Calculations on BeSiO<sub>3</sub> [I-42d] with HSE06 yield a computed least direct gap of 7.48 eV, a density of 2.77 g/cm³ and an energy above competing phases of 106 meV/atom.